Computed values

Q: What does TASK give for KInS2 in R-3m (ε_biax = +1.5% in the (0001) plane, all other strains zero)?
A: The electron effective mass is 0.53 electron masses.

Task: estimate the GGA-PBE result for Pb2ZrTiO6 (PZT 50/50) in Pmm2 (ε_biax = +2.4% in the (010) plane, all other strains zero).
Answer: energy relative to the unstrained cell 8.267 meV/atom and mean in-plane stress, positive in tension 3.762 GPa